Task: estimate the rev-vdW-DF2 result for an ordered monolayer of the carboxylic acid C7H6O2 (R-COOH → RCOO* + ½ H2, R = phenyl) on bare Ag(111) substrate (surface density 4.63 molecules per nm², 2 in each cell) (remark: not checked against measurements).
Answer: reaction energy per molecule relative to the uncoated surface and gas-phase molecules (negative = favorable) -0.66 eV, reaction energy per unit area relative to the uncoated surface and gas-phase molecules (negative = favorable) -3.1 eV/nm² and bare-substrate work function 4.78 eV

Q: What does optB88-vdW on rev-vdW-DF2 geometries give for an ordered monolayer of the thiol C11H22S (R-SH → RS* + H*, R = undec-10-enyl, H* on a surface anion) on unpassivated (110) face of rutile-structured SnO₂ (surface density 2.33 molecules per nm², 1 in each cell) (remark: not checked against measurements; sensitive to the slab's thickness)?
A: The reaction energy per molecule relative to the uncoated surface and gas-phase molecules (negative = favorable) is -3.13 eV.

Q: What does BEEF-vdW on rev-vdW-DF2 geometries give for an ordered monolayer of the carboxylic acid C13H26O2 (R-COOH → RCOO* + ½ H2, R = dodecyl) on bare Re(0001) substrate (surface density 5.08 molecules per nm², 1 in each cell) (remark: not checked against measurements)?
A: The reaction energy per molecule relative to the uncoated surface and gas-phase molecules (negative = favorable) is -1.70 eV and the bare-substrate work function is 5.23 eV.

Q: What does optB88-vdW on rev-vdW-DF2 geometries give for an ordered monolayer of the phosphonic acid C12H24F3O3P (R-PO(OH)2 → RPO3H* + ½ H2, R = 12,12,12-trifluorododecyl) on bare Cu(100) (3.94 molecules per nm², 1 per cell) (remark: not checked against measurements)?
A: The reaction energy per molecule relative to the uncoated surface and gas-phase molecules (negative = favorable) is -3.20 eV.

Task: estimate the BEEF-vdW on rev-vdW-DF2 geometries result for an ordered monolayer of the phosphonic acid C8H19O3P (R-PO(OH)2 → RPO3* + H2, R = octyl) on clean NiAl(110) (surface density 3.46 molecules per nm², 2 in each cell) (remark: not checked against measurements; the molecules pull a cation off the surface, and may etch it).
Answer: reaction energy per molecule relative to the uncoated surface and gas-phase molecules (negative = favorable) -3.06 eV

Q: What does rev-vdW-DF2 give for an ordered monolayer of the thiol C7H8S (R-SH → RS* + ½ H2, R = benzyl) on clean RuAl(110) (surface density 3.99 molecules per nm², 2 in each cell) (remark: not checked against measurements; r2SCAN+rVV10's magnetism here may be an artefact)?
A: The reaction energy per molecule relative to the uncoated surface and gas-phase molecules (negative = favorable) is -2.55 eV, the reaction energy per unit area relative to the uncoated surface and gas-phase molecules (negative = favorable) is -10.2 eV/nm² and the bare-substrate work function is 4.95 eV.

Task: estimate the optB88-vdW on rev-vdW-DF2 geometries result for an ordered monolayer of the sulfonic acid C6H6O3S (R-SO3H → RSO3* + ½ H2, R = phenyl) on bare Ir(111) substrate (surface density 4.49 molecules per nm², 2 in each cell) (remark: not checked against measurements; a thicker slab probably binds a little more strongly).
Answer: reaction energy per molecule relative to the uncoated surface and gas-phase molecules (negative = favorable) -1.36 eV

Q: What does optB88-vdW on rev-vdW-DF2 geometries give for an ordered monolayer of the alcohol C4H10O (R-OH → RO* + H*, R = butyl, H* on a surface anion) on bare α-Al2O3(1-102) (2.74 molecules per nm², 2 per cell) (remark: not checked against measurements; protons moved, so the layer isn't quite the equation's product)?
A: The reaction energy per molecule relative to the uncoated surface and gas-phase molecules (negative = favorable) is -2.30 eV.